Within HSE06 hybrid DFT, the Al-N pair (AlB–NB) in h-boron nitride (space group P6₃/mmc, no. 194) (at the measured lattice, charge -1, spin 1/2, about C1 symmetry, nucleus: N with 3 B at 1.43 to 1.48 Å, 1.48 Å from the atom with the most spin, the lower in isotropic coupling's size of 2 such) (remark: this charge is never the stable one; a lower, rearranged state exists) is found to have a ¹⁴N Fermi contact hyperfine constant of 9.88 MHz, a dipolar hyperfine coupling T of ¹⁴N (A∥ = A_iso + 2T) of 2.17 MHz, an e²Qq/h (¹⁴N) of -0.56 MHz, a quadrupolar asymmetry parameter ηQ of 0.75, a net spin within the atom's Voronoi cell of 0.045 electrons and an atomic s spin population ρs (PAW sphere) of 0.003 electrons.

The S-vacancy pair (SN–VN) in wurtzite aluminum nitride (space group P6₃mc, no. 186) (charge -1, spin 1/2, about C1 symmetry, nucleus: N with 4 Al at 1.86 to 1.97 Å, 4.7 Å from the atom with the most spin) was studied in HSE06 hybrid DFT, where its ¹⁴N Fermi contact hyperfine constant equals 22.1 MHz, its dipolar hyperfine coupling T of ¹⁴N (A∥ = A_iso + 2T) equals 1.72 MHz, its e²Qq/h (¹⁴N) equals -0.43 MHz, its quadrupolar asymmetry parameter ηQ equals 0.36, its net spin within the atom's Voronoi cell equals 0.041 electrons and its atomic s spin population ρs (PAW sphere) equals 0.007 electrons.

Within PBEsol on HSE06 geometries, the Mn-vacancy pair (MnGa–VGa) in wurtzite gallium nitride (space group P6₃mc, no. 186) (charge 0, spin 5/2, about Cs symmetry, nucleus: N with 1 Mn at 1.72 Å and 2 Ga at 1.95 Å, 1.72 Å from the atom with the most spin) (remark: may be spin-contaminated; not a gapped ground state in this method) is found to have a ¹⁴N Fermi contact hyperfine constant of -2.46 MHz, a dipolar hyperfine coupling T of ¹⁴N (A∥ = A_iso + 2T) of -0.87 MHz, an e²Qq/h (¹⁴N) of -0.54 MHz and a net spin within the atom's Voronoi cell of -0.077 electrons.